DFT results

Ga7P6Sb in R3m
functional: r2SCAN
a-axis lattice constant: 3.921 Å
lattice parameter c: 67.40 Å

CdSiSbAs in I2_12_12_1
functional: PET-OMat-S+D3(BJ) (machine-learned potential)
K_0: 55 GPa

BeZnSe2 in Pmc2_1, (010) facet, 19.8 Å thick
functional: LDA
VBM depth below vacuum: 5.80 eV

cotunnite-type MnF2, (010) facet, 10.5 Å thick
functional: N12
remark: not the ground state
electron affinity (EA): 4.03 eV

V7Ru in I4/mmm, (100) facet, 8.4 Å thick
functional: PBEsol
specific surface energy: 2.89 J/m²

BaZn2Al5 in Immm, (010) surface, 11.0 Å film
functional: r2SCAN+SOC
specific surface energy: 0.88 J/m²

CaGe2 in P-3m1
functional: r2SCAN+SOC
density of electronic states g(E) within roughly 0.4 eV on either side of the Fermi level: 0.202 states/eV per atom

BaAg2VSe2S2 in C2
functional: mBEEF
remark: doubtful: it includes the strain energy of another functional's geometry
enthalpy of formation: -0.93 eV per atom

SrCuBi in P4/nmm
functional: PET-OMat-S (machine-learned potential)
K_0: 39 GPa

Y2Ni2Te in P-6m2
functional: PBEsol
density of electronic states g(E) within roughly 0.2 eV on either side of the Fermi level: 1.194 states/eV per atom
G_Hill: 28.78 GPa
isotropic Young's modulus in the Voigt–Reuss–Hill (VRH) scheme: 77.66 GPa
C11: 121.0 GPa
C12: 68.45 GPa
C13: 64.26 GPa

SnGe2SiO8 in Cmmm, neutral Sn-on-Ge antisite, pure-element reservoirs, 24-atom supercell
functional: PBEsol
defect formation enthalpy ΔH_f: 0.59 eV

Ba3Ag5, (110) slab, t ≈ 9 Å, outermost Ba atoms replaced with La
functional: AM05
workfunction: 2.25 eV

TiMnRhGe in F-43m
functional: HSE06
remark: doubtful: it includes the strain energy of another functional's geometry
enthalpy of formation: -0.44 eV per atom

HgZn4SeTe4 in Cm, (010) surface, 6.4 Å film
functional: PBEsol
calculated bandgap: 1.56 eV

SrMgAu in Pnma
functional: SevenNet-0 (machine-learned potential)
average volume per atom: 26.9 Å³/atom

SrPdRhGe2 in I-4m2, neutral Ge-on-Pd antisite, pure-element reservoirs, 25-atom supercell
functional: HSE06
remark: doubtful: it includes the strain energy of another functional's geometry
defect formation enthalpy ΔH_f: 1.67 eV

La4Cu4As3P in Imm2
functional: BEEF-vdW
density of electronic states g(E) within roughly 0.4 eV on either side of the Fermi level: 0.644 states/eV per atom

BaPt4Al6 in P-6m2, neutral missing Al atom (11-fold site), calculated in a cell of 33 atoms
functional: HSE06
density of electronic states g(E) within roughly 0.4 eV on either side of the Fermi level: 0.319 states/eV per atom

L21 Co2FeSi, substitutional Ge on the Si site, 1 of 8 replaced
functional: r2SCAN
a-axis lattice constant: 5.613 Å
doped-site bond distance d_avg, averaged over the 8 nearest neighbours: 2.460 Å
ΔV_atom/V_atom: 0.747 %

BaSr2Fe2O6 in I4/mmm
functional: rigid-ion Morse (force field)
remark: not the ground state; without LO-TO splitting
highest Γ-point phonon frequency: 634 cm⁻¹

MgSnGe2O6 in R3, isolated sheet, 3 monolayers
functional: PBEsol
remark: doubtful
electron affinity (EA): 2.94 eV

RhNiAl2 in Fm-3m, (110) facet, 8.3 Å thick
functional: HSE03+SOC
workfunction: 4.95 eV

Si6C5Ge in P-4m2
functional: PBEsol
density of electronic states g(E) within roughly 0.4 eV on either side of the Fermi level: 0.132 states/eV per atom

BaYAgSSe2 in Cmcm, substitutional Sb on the Se site, 1 of 12 replaced
functional: DD-r2SCANH
remark: doubtful
calculated widest band gap in the vicinity of the Fermi level: 0.872 eV
total spin moment per cell: 1 Bohr magnetons
largest single-site spin moment (m_max): 0.308 Bohr magnetons